* monoclinic HfO₂ (P2₁/c, #14), Bᵢ defect, spin magnetic moments of 0 and 1 μB in charge states +3 and +2, respectively, metastable in charge state +2: DD-r²SCAN (remark: one charge is never the lowest (negative U); such values missed their lab check) vertical defect-to-conduction-band transition energy, initial charge +2 2.30 eV